DFT results

Co2Pt2Ni4Si3Ge (I4mm) / SOGGA (remark: doubtful: it includes the strain energy of another functional's geometry) / formation energy referenced to the P4mm phases of CoPtNi2Ge2 and CoPtNi2Si2: 1.151 meV atom⁻¹